Computed values

1. Zn₄CdSe₄S (space group I-4, tetragonal): HSE06 magnetization M 0.00 μB/atom
2. TiHfBa₂O₆ (space group P4/mmm, tetragonal): r²SCAN magnetization M 0.00 μB/atom
3. CuY₄Te₃ (space group Cmmm, orthorhombic): r²SCAN magnetization M 0.00 μB/atom
4. Y4SiS3 (space group I4/mmm): r²SCAN magnetization M 0.00 μB/atom
5. Cu2ZnSiTe3S (space group Cm): r²SCAN magnetization M 0.00 μB/atom
6. GaZr₃N (space group Cmcm, orthorhombic): r²SCAN magnetization M 0.00 μB/atom
7. tau-boride Al₂Co₂₁B₆: r²SCAN magnetization M 0.90 μB/atom
8. AuCu3-type Pd₃Mg: r²SCAN magnetization M 0.00 μB/atom